DFT results

We ran PET-OMat-S (machine-learned potential) on Au2 In3 Sb1 (P-4m2, no. 115) and found that its bulk modulus B is 49 GPa.
When Al7 P1 Sb6 (I-4m2, no. 119) is calculated with PBEsol+D3 (remark: doubtful: it includes the strain energy of another functional's geometry), the formation energy is -0.1 eV/atom.
We ran RPA@r²SCAN on C2 Ga1 Si1 V4 (P-6m2, no. 187) and found that its formation energy is -0.5 eV/atom.
When ordered BaZn2CdAl0.5Ga0.5 (Amm2, no. 38) is calculated with r²SCAN+rVV10, the atomic volume is 23 Å3/atom.
We ran HSE06 on Ti4V2C3 (P31m) and found that its calculated VBM–CBM gap is 0.0 eV.
When Mo1 S3 Te1 Zr1 (P3m1, no. 156) is calculated with r²SCAN+D3(BJ), the length of lattice vector a is 3.345 Å, the cell parameter along the c axis is 13.16 Å, the D_calc is 5.352 g/cm^3 and the average distance from each atom to its closest neighbor is 2.550 Å.
We ran PBEsol on Cl4 Cs2 F2 Ge1 (I4/mmm, no. 139) (under biaxial strain of +2% in the (001) plane) (remark: without LO-TO splitting) and found that its highest optical phonon frequency at Γ is 582 1/cm.
When Zr3SSeTe4 (P3m1) (+2% biaxial strain in the (0001) plane, other dimensions held) is calculated with r²SCAN+rVV10, the average distance from each atom to its closest neighbor is 2.799 Å, the distance from sulfur to the closest atom in its first coordination shell is 2.594 Å and the maximum distance from S to its first-shell neighbors is 2.594 Å.
We ran MACE-MPA-0 (machine-learned potential) on Ba1 La1 O6 Ru1 Sr1 (R3, no. 146) (uniaxial strain ∥ [11-20]: +1.5%) (remark: not the ground state) and found that its wavenumber of the lowest-lying optical phonon at the Brillouin zone centre (negative if imaginary) is 48.34 1/cm.
When P1 W3 (Pm-3n, no. 223) is calculated with HSE06, the formation energy is 0.3 eV/atom.
When Ag1 K1 Te1 (P-62m, no. 189) is calculated with BEEF-vdW, the atomic volume is 30 Å3/atom.
When Ca1 Ge1 O5 Zr1 (C2/c, no. 15) (under biaxial strain of -0.8% in the (001) plane) is calculated with r2SCAN, the maximum distance from Ge to its first-shell neighbors is 1.754 Å and the relative change in the (001) interplanar spacing is 0.620 %.
We ran revM06 on scandium(III) selenide (Immm, no. 71) and found that its calculated minimum direct energy gap is 3.837 eV. Measurements on Sc2Se3 (Fddd) find a band gap of 2.13 eV.
We ran r2SCAN on MgZnHfTiN4 (P2/m) (+2.4% biaxial strain in the (001) plane, other dimensions held) (remark: without LO-TO splitting) and found that its highest optical phonon frequency at Γ is 670 1/cm.
When KInSe (Cmcm) is calculated with PET-OMat-S (machine-learned potential), the formation energy is -0.6 eV/atom.
We ran PET-OMat-S (machine-learned potential) on thallium bismuth sulfide (R3m, no. 160) (constrained to the TlBiSe2 lattice) and found that its wavenumber of the lowest-lying optical phonon at the Brillouin zone centre (negative if imaginary) is 28.66 1/cm.